GGA-PBEsol gives Sr₂AlTaO₆ [C2/m] (remark: doubtful: the cell may not be fully relaxed) a mean nearest-neighbour (NN) spacing of 2.074 Å. PET-MAD-S 1.6+D3(BJ) (machine-learned potential) predicts that TiSi₂C₃ [P6₃mc] has a frequency of the lowest Γ-point optical mode (negative values denote imaginary frequencies) of 86.99 cm⁻¹, a directionally averaged lattice thermal conductivity κ_L at 300 K of 166.8 W/(m K), a κ_ph(300 K) perpendicular to the c axis of 205.6 W/(m K), a lattice thermal conductivity parallel to c (300 K) of 89.31 W/(m K) and an orientation-averaged phonon thermal conductivity at 300 K for isotopically pure material of 193.1 W/(m K). GGA-PBEsol gives Fr₅CuO₂Po [P4/mmm] a frequency of the lowest Γ-point optical mode (negative values denote imaginary frequencies) of 25.75 cm⁻¹. GGA-PBEsol predicts that MgHfN₂ [I4₁/amd] (under uniaxial strain of +2.4% in the [100] direction) has an atomic volume of 11.2 Å³ per atom. r2SCAN+rVV10 gives LaNiSi [Fdd2] an atomic volume of 20.2 Å³ per atom. HSE predicts that RbTaF₆ [Fm-3m] (+2% axial strain along [001] at fixed cross-section) has a computed lowest direct bandgap of 8.785 eV. GGA-PBEsol predicts that Li₂Mg₂TlGaO₆ [C2] (ε_biax = +0.75% in the (001) plane) has a static relative permittivity of 21.8. GGA-PBEsol predicts that Ga₅N₄P [Imm2] has a G_Hill of 87.37 GPa, a polycrystalline Young's modulus (Hill) of 220.4 GPa, a Poisson's ratio from the Hill-averaged bulk and shear moduli of 0.262, a Vickers hardness (empirical model) of 13.19 GPa, a longitudinal acoustic velocity (polycrystalline average) of 6.925 km/s and an aggregate shear-wave velocity V_S of 3.935 km/s.